First-principles data

vapor-phase elimination of atomic Cl from SnCl2(OH) to give SnCl(OH) / ωB97M-V//ωB97X-D3(BJ) (remark: not checked against measurements) / bond dissociation energy at 0 K 1.77 eV
gas-phase dissociative ionization e⁻ + SiMe3(OMe) → SiMe2(OMe)⁺ + CH3 + 2 e⁻ / CCSD(T)//ωB97X-D3(BJ) (remark: not checked against measurements) / thermochemical threshold energy at 0 K 9.97 eV
beta-Si3N4, substitutional C on the Si site, q = -2, C relaxed off-site, no electron–phonon scattering, defect density 1e20 cm⁻³, isotropic average / HSE06 (partly with r²SCAN force constants) + T-matrix and Boltzmann transport (remark: the same calculation in r2SCAN missed its lab check on dopants that give free carriers; this method makes the pure crystal's conductivity far too high) / lattice thermal conductivity at 300 K (with only the defect's mass change) 183 W/(m K)
vapor-phase conversion of Zn(C2H5)2 and OH into Zn(C2H4)(C2H5) and H2O by an abstraction mechanism / ωB97X-D3(BJ) / activation entropy at 298 K and 1 bar (from separated reactants, doublet path) -143.7 J/(mol K) / zero-point contribution to the activation enthalpy (from separated reactants, doublet path) -5.8 kJ/mol
amorphous multicomponent oxide with In, Ga and Zn cations in a mole ratio of 4:1:1, O atom (neighbours Zn at 1.94 Å (which has 4 O), In at 2.11 Å (5 O), In at 2.17 Å (6 O), In at 2.17 Å (6 O); 2.59 Å from the defect) at interstitial H (charge 0; as H on metal; nearest metals Zn at 1.7 Å, In at 2.7 Å, In at 2.7 Å, In at 2.8 Å and In at 3.0 Å) / r²SCAN (remark: a learned potential made the glass; this form is never the stable one in HSE06) / isotropic ¹⁷O hyperfine coupling -21.1 MHz / principal ¹⁷O hyperfine value (smallest in size) -10.8 MHz / principal ¹⁷O hyperfine value (middle in size) -11.1 MHz / principal ¹⁷O hyperfine value (largest in size) -41.4 MHz
amorphous InGaZnO4 with a low mass density of 4.75 g cm⁻³, Ga atom (bonded to 4 O and 1 H; to 4 O without the defect; 2.00 Å from the defect) at interstitial H (charge -1; as H on metal; nearest metals Ga at 1.6 Å, Ga at 2.0 Å, Ga at 2.8 Å, Zn at 3.3 Å and In at 3.4 Å) / r²SCAN (remark: not checked against measurements; a learned potential made the glass; usually not the lowest form at this charge; without the cell's charged background, about 0.2 eV higher per unit of positive charge; with the core hole its sign may differ) / initial-state Ga 1s binding-energy shift (relative to its element's mean in the defect-free film) 0.30 eV / initial-state Ga 1s binding-energy shift (relative to the same atom without the defect) 0.07 eV
reactant complex of the gas-phase oxidative addition Ru(CH3)Cp(CO) + NH3 → RuH(CH3)(NH2)Cp(CO), S = 0 / ωB97M-V//ωB97X-D3(BJ) (remark: not checked against measurements) / enthalpy at 298 K relative to the separated reactants -113.3 kJ/mol
Si(100)-(2×1), with one Cl on each dimer atom, etch step (*Si)SiCl3 + HCl(g) → *SiH + SiCl4(g) (HCl breaking the last Si-Si back bond; once the site has reacted with 2 Cl2; Ge in place of one of the site's Si neighbours), 1.18 nm² cell / HSE06-D3(BJ)//r²SCAN+rVV10 with a ωB97M-V cluster correction (remark: r2SCAN+rVV10 missed its lab check on barriers; a barrierless path may exist; a higher saddle may lie on the way; a lower path may exist; includes the strain of a crowded layer; other bonds change too; the saddle covers only a later part of the step; the saddle covers only part of the step) / reverse barrier (from the adsorbed products) 3.46 eV
H_i near the SiO2/Si-strained Si0.75Ge0.25(001) interface, 1.0 Å into the Si0.75Ge0.25 from interface 2, bonded to 1 O at charge +1, bonded to 1 Si at charge -1 / HSE06 (remark: one site in one model; shallow levels aren't counted; its depth differs with its charge) / stable charge with the Fermi level at the VBM of Si0.75Ge0.25 1 e / stable charge with the Fermi level at the CBM of Si0.75Ge0.25 -1 e
gaseous Rh(EtCp)(C2H4)2⁺, doublet, cation of: (ethylcyclopentadienyl)bis(ethylene)rhodium / ωB97X-D3(BJ) / Hirshfeld charge on the Rh atom 0.42 e / Hirshfeld charge on the ethylcyclopentadienyl ligand 0.32 e / least positive Hirshfeld charge on one ethylene ligand 0.12 e / most positive Hirshfeld charge on one ethylene ligand 0.14 e / Hirshfeld spin population on the Rh atom 0.51 / Hirshfeld spin population on the ethylcyclopentadienyl ligand 0.31
gas-phase reaction AlMe2(SiH3) → AlMe(SiH3) + Me / PBE0-D3(BJ) / Al-C distance to the leaving ligand in the reactant 1.956 Å / total Wiberg-Mayer bond order to the leaving ligand 0.85 / relaxed force constant of the bond that breaks 225 N/m / Bader charge on the leaving ligand in the reactant -0.76 e / electronic dissociation energy to unrelaxed fragments 376 kJ/mol
two-atom system of uncharged Mn and Cu in free space, lowest-energy state found, with respect to the isolated atoms / scalar-relativistic Hartree-Fock (remark: not checked against measurements) / interaction energy (0.6 Å apart) 607.1 eV / interaction energy (0.7 Å apart) 342.0 eV / interaction energy (0.8 Å apart) 205.4 eV / interaction energy (0.9 Å apart) 128.6 eV / interaction energy (1 Å apart) 83.14 eV / interaction energy (1.1 Å apart) 54.82 eV
an adatom of Au on free-standing monolayer MoS2 (2H) under 2% biaxial tension / r²SCAN+rVV10 / most stable charge with Fermi level in mid gap 0.00 e
clean (10-10) surface of wurtzite ZnO, N atom (in C6H18HfN3; bonded to 2 C and Hf, and to Zn of the surface; one of 2 alike) of the adsorbed product of the step Hf(NMe2)4 → Hf(NMe2)3* + NMe2*, surface coverage 0.75 nm⁻² / r²SCAN ΔSCF on r²SCAN+rVV10 geometries (remark: not checked against measurements; the product may have lower forms) / core-level N 1s binding-energy shift (relative to N bonded to 2 C and Hf in gaseous Hf(NMe2)4) 0.58 eV / initial-state part of the N 1s shift (relative to N bonded to 2 C and Hf in gaseous Hf(NMe2)4) 1.76 eV / final-state (screening) part of the N 1s shift (relative to N bonded to 2 C and Hf in gaseous Hf(NMe2)4) -1.18 eV
bare TiN(100), reaction [C5H7O2]* + Mo(C6H6)2 → [C5H7O2]Mo(C6H6)* + C6H6 at a full inhibitor layer of acetylacetone (enol) (bound by Hacac → C5H7O2* + ½ H2; 3.4 per nm²), less one molecule per cell,, 1.78 nm² cell, gas at 10 Pa / transition-state theory on optB88-vdW//r²SCAN+rVV10 (remark: not checked against measurements; from a constrained structure, not a true saddle; its electronic state is in doubt; the top may be a constrained point on the way into the layer; with estimated vibrations) / Arrhenius activation energy of the reaction from the adsorbed state (250 °C) 1.61 eV / log10 of the rate constant of the reaction from the adsorbed state in s⁻¹ (250 °C) -2.8
P42/nmc-phase ZrO2 whose cation sites are 6.25% Gd and whose O sites are 1.56% vacant, the vacancies compensating the dopant, coherent with the (001) plane of the polar phase at +2% biaxial strain, in its own most stable orientation, one SQS supercell (Zr30Gd2O63) / PBEsol (remark: the same calculation in r2SCAN+rVV10 missed its lab check; the tetragonal cell is distorted, and is tetragonal only on average; functionals disagree widely) / mean static permittivity (at fixed strain) 32.8 / static permittivity normal to the film (at fixed strain, with its fourfold axis in the film's plane) 32.4 / lowest principal static permittivity (at fixed strain) 19.5 / middle principal static permittivity (at fixed strain) 31.9 / highest principal static permittivity (at fixed strain) 46.8
ligand-exchange pathway from RhF6 + Al(CH3)3 to Rh(CH3)F5 + Al(CH3)2F in the gas phase / ωB97X-D3(BJ) / Rh-F distance (reacting bond in the first reactant) 1.81 Å / Rh-F Mayer bond order (reacting bond in the first reactant) 0.90 / Hirshfeld charge on the Rh in the first reactant 1.05 e / Al-C distance (reacting bond in the second reactant) 1.96 Å / Al-C Mayer bond order (reacting bond in the second reactant) 1.05 / Hirshfeld charge on the Al in the second reactant 0.59 e
gaseous SiMe2(SH), name: dimethyl(sulfanyl)silicon / PBE0-D3(BJ)//ωB97X-D3(BJ) (remark: not checked against measurements) / vertical ionization energy 7.40 eV / adiabatic ionization energy 6.33 eV / vertical electron affinity 0.52 eV / adiabatic electron affinity 1.26 eV / anion vertical detachment energy 1.99 eV
(101) facet of SiO2 (α-cristobalite) terminated by NH2 at an areal density of 4.9 nm⁻², band of the Hf-N stretch of N bonded to two C and Hf (mixed with the rock of CH3 bonded to C; rock of CH3 bonded to N; 2 modes per cell) at the reacting site after the step N-H* + Hf(NEtMe)4 → N-Hf(NEtMe)3* + HNEtMe, cell area 1.6 nm² / rev-vdW-DF2 (remark: such values missed their lab check in r2SCAN+rVV10; one of several forms of this termination; the product may have lower forms) / harmonic wavenumber (intensity-weighted mean) 553 cm-1
amorphous In-Ga-Zn oxide (In:Ga:Zn = 5:1:6), In atom (bonded to 6 O; 3.15 Å from the defect) at interstitial H (charge -1; as H on metal; nearest metals In at 1.9 Å, Zn at 1.9 Å, Zn at 3.0 Å, In at 3.1 Å and In at 3.3 Å) / LAK on r²SCAN geometries (remark: such values missed their lab check, which had only other elements; a learned potential made the glass; usually not the lowest form at this charge) / quadrupole coupling C_Q of ¹¹⁵In -179 MHz
CH3CCHCCH2(ads) → CH2CCHCCH2(ads) + H(ads) on RhAl(110) with mixed Al/Rh termination / r²SCAN+rVV10//rev-vdW-DF2 (remark: the same calculation in rev-vdW-DF2 missed its lab check) / activation barrier from the adsorbed reactant 0.41 eV
Si0.5Ge0.5(100)-(2×1), with one Cl on each dimer atom, after replacing 1.6 Cl per nm² by F, reaction Cl(surface) + 1/2 F2(g) → F(surface) + 1/2 Cl2(g), 1.23 nm² cell / RPBE//r²SCAN+rVV10 (remark: r2SCAN+rVV10 missed its lab check on metals; one random arrangement of the alloy) / mean reaction energy (from zero up to this coverage) -2.04 eV
gas-phase ion-pair formation e⁻ + Si(NEtMe)(OMe)3 → Si(NEtMe)(OMe)2⁺ + OCH3⁻ + e⁻ / B2GP-PLYP-D3(BJ)//ωB97X-D3(BJ) (remark: not checked against measurements) / thermochemical threshold energy at 0 K 9.22 eV
RbIn4 [I4/mmm], r2SCAN structure / PBEsol + Boltzmann transport with a constant mean free path (remark: not checked against measurements) / transverse orbital magnetoresistance Δρ/ρ (averaged over three axes, with field times mean free path at 100 T nm) 4.0 % / transverse orbital magnetoresistance Δρ/ρ (averaged over three axes, with field times mean free path at 1000 T nm) 90 % / longitudinal orbital magnetoresistance Δρ/ρ (averaged over three axes, with field times mean free path at 100 T nm) 1.4 % / longitudinal orbital magnetoresistance Δρ/ρ (averaged over three axes, with field times mean free path at 1000 T nm) 20 %